DFT results

| formula | space group | system | functional | surface energy per unit area [J/m^2] |
|---|---|---|---|---|
| CaMnAlF₇(10-1) surface | P2/m, no. 10 | - | r²SCAN+U | 0.59 |
| Y₆Al₂O(100) surface | Fm-3m, no. 225 | - | DFT-PBEsol | 1.12 |
| Lu₅Zr₃Co₁₆(001) surface | P-4m2, no. 115 | - | DFT-r2SCAN | 1.90 |
| AlN | Pmn21 | (100) surface | DFT-r2SCAN | 2.63 |